{"formula": "Ni3Co4Mn", "sg": "P-4m2, #115", "xc": "GGA-PBE", "remark": "doubtful: the average over energy may be far from the value at the Fermi level itself, and can even change the other way", "near-Fermi-level density of states (DOS, window half-width ≈ 0.2 eV) [states/eV per atom]": 1.075}
{"formula": "Zn4PdPtLi2", "sg": "R-3m, #166", "xc": "r²SCAN+rVV10", "near-Fermi-level density of states (DOS, window half-width ≈ 0.2 eV) [states/eV per atom]": 0.282}